{"formula": "PbMgSeTe", "sg": "P3m1", "xc": "DFT (PBE)", "E_f [eV/atom]": -0.65}
{"formula": "HfTiSi4", "sg": "No. 38", "xc": "MS2", "remark": "doubtful: it includes the strain energy of another functional's geometry", "E_f [eV/atom]": -0.44}
{"formula": "A15 Mo3Si", "sg": "No. 223", "expt.": "formation enthalpy = -116.4 kJ/mol, or -0.3016 eV/atom (cubic)", "xc": "DFT (PBEsol)", "E_f [eV/atom]": -0.37}
{"formula": "NiCuAl2", "sg": "No. 123", "xc": "PET-OMat-S (machine-learned potential)", "E_f [eV/atom]": -0.44}
{"formula": "Mg3CdZn2S6", "sg": "No. 156", "xc": "DFT (PBEsol)", "E_f [eV/atom]": -1.06}
{"formula": "Ag4InGe", "sg": "No. 187", "xc": "DFT (PBE)", "E_f [eV/atom]": 0.08}
{"formula": "Hg3PbTe4", "sg": "Cm", "xc": "MACE-MPA-0 (machine-learned potential)", "E_f [eV/atom]": -0.19}
{"formula": "W2Se3Te", "sg": "No. 187", "case": "P3m1 chemical order, 15% hetero-pairs", "xc": "PET-OMat-S+D3(BJ) (machine-learned potential)", "E_f [eV/atom]": -0.42}